DFT results

[r2SCAN+rVV10 with HSE06 band edges] t-ZrO₂ (001) covered by ZrSiS (001) (remark: this method failed a lab check: a barrier's change between two metals on one substrate): barrier height Φ_Bn = 1.18 eV, barrier height Φ_Bp = 4.51 eV
[HSE06+SOC] Ga₀.₄₃₇₅In₀.₅₆₂₅As/In₀.₅Al₀.₄₃₇₅Ga₀.₀₆₂₅As interface grown on InP(001): E_c(In0.5Al0.4375Ga0.0625As) - E_c(Ga0.4375In0.5625As) = 0.445 eV, E_v(Ga0.4375In0.5625As) - E_v(In0.5Al0.4375Ga0.0625As) = 0.258 eV, calculated bandgap of Ga0.4375In0.5625As = 0.601 eV, calculated bandgap of In₀.₅Al₀.₄₃₇₅Ga₀.₀₆₂₅As = 1.30 eV
[HSE06+SOC] Ga₀.₁₈₇₅In₀.₈₁₂₅As/AlSb₀.₈₇₅As₀.₁₂₅ interface grown on In₀.₇₅Al₀.₂₅As(001): E_c(AlSb0.875As0.125) - E_c(Ga0.1875In0.8125As) = 1.16 eV, E_v(Ga0.1875In0.8125As) - E_v(AlSb0.875As0.125) = -0.234 eV, calculated bandgap of Ga0.1875In0.8125As = 0.406 eV, calculated bandgap of AlSb0.875As0.125 = 1.33 eV
[r2SCAN+rVV10] HfIr₃ (110) grown on cubic ZnS (110): shortest nearest-neighbor distance across the interface = 2.23 angstrom, interface dipole (ID) = 0.0377 eV
[HSE06] SnIn₂ZnN₄ (Pmn2₁): calculated smallest direct gap = 0.99 eV, calculated E_g^SOC = 0.99 eV
[r2SCAN+rVV10] Ti₂AlC (0001) grown on In₂Ge₂O₇ (110) (remark: this method failed a lab check: work of separation): W_sep = 4.26 J/m2
[r2SCAN+rVV10] NaF (100) grown on SrZnO₂ (100), coincidence cell 2: W_sep = 0.586 J/m2, shortest nearest-neighbor distance across the interface = 1.98 angstrom, interface dipole (ID) = -0.237 eV
[r2SCAN+rVV10 with HSE06 band edges] BaF₂ (110) deposited on Lu₂WO₆ (001): E_v(BaF₂) - E_v(Lu₂WO₆) = -2.35 eV, E_c(BaF₂) - E_c(Lu₂WO₆) = 1.74 eV